First-principles data

According to r2SCAN+U, monoclinic W2FeAgO8 [No. 13] has an atomic volume of 12.0 Å³ per atom. According to r2SCAN, orthorhombic LaCaGe3 [No. 70] has an incompressibility of 53 GPa. According to r2SCAN, LiTiTa3N5 [C2] has an electron mean free path–resistivity product λρ_0 of 163.2 10⁻¹⁶ Ω m², a resistivity–mean free path product along the most favorable axis of 92.5 10⁻¹⁶ Ω m², a worst-axis ρλ product of 419.1 10⁻¹⁶ Ω m² and a signed spin polarisation of the current (majority +, minority −) of 0.00 %. According to r2SCAN, hexagonal TaTi2CsS6 [No. 188] has a density of 3.75 g cm⁻³, an energy relative to competing phases of 24 meV atom⁻¹, a cohesive energy (E_coh) of 5.11 eV/atom and a DOS at the Fermi level of 0.45 per eV per atom. At the r2SCAN0 level, cubic ZnCa15O16 [No. 216] shows a calculated band gap of 6.58 eV. At the HSE06 level, BaHfS3 [Pnma] shows a calculated min. direct gap of 2.06 eV and a calculated band gap with SOC of 1.95 eV. At the r2SCAN level, orthorhombic Hf3NiS6 [No. 62] shows an incompressibility of 96 GPa. According to r2SCAN+rVV10, monoclinic AgAlAsO4F [No. 15] has an atomic volume of 11.3 Å³ per atom.